Simulation summary

Formula & Case & Method & Remark & ¹H isotropic hyperfine coupling constant [MHz] & ¹H hyperfine interaction along the principal axis of weakest coupling [MHz] & A_mid(¹H) (hyperfine principal value of intermediate magnitude) [MHz] & Largest-magnitude eigenvalue of the ¹H hyperfine matrix [MHz] \\
\hline
a-InGaZnO4 (low density, 5.53 g/cc) & H atom (neighbours In at 2.23 Å (which has 5 O); nearest O at 1.76 and 2.51 Å; H at 2.27 Å) at an O vacancy holding two H (charge +1; as two H on metals; the missing O was bonded to 2 In, 1 Ga and 1 Zn; nearest metals Ga at 1.7 Å, Zn at 2.0 Å, In at 2.6 Å, In at 2.9 Å and Ga at 3.1 Å) & LAK on r2SCAN geometries & a learned potential made the glass; the structure isn't a minimum in HSE06; this form is never the stable one in HSE06 & 907 & 901 & 910 & 911 \\